Calculated properties

- surface reaction MoO2Cl2_ads → MoO2Cl_ads + Cl_ads on Mo(110) with 5.3 × 10¹⁴ cm⁻² of preadsorbed Cl, simulation cell of 1.12 nm² in the surface plane: r2SCAN+rVV10//rev-vdW-DF2 (remark: the same calculation in rev-vdW-DF2 missed its lab check on clean surfaces' barriers; the layer rearranges into a higher form than its reference, and a lower one may exist) apparent activation energy relative to the gas-phase reactant -3.94 eV, TS energy shift, covered minus clean surface, gas-referenced 1.10 eV
- low-density a-InGaZnO4 model with ρ = 5.24 g·cm⁻³, Ga atom (bonded to 4 O; 3.91 Å from the defect) at an O vacancy (charge +2; the missing O was bonded to 1 Ga and 2 Zn; nearest metals Zn at 2.1 Å, Zn at 3.1 Å, Zn at 3.3 Å, Zn at 3.4 Å and In at 3.4 Å): HSE06 on r2SCAN geometries (remark: such values missed their lab check; a learned potential made the glass; includes a lasting rearrangement of the glass) C_Q(⁷¹Ga) 24.9 MHz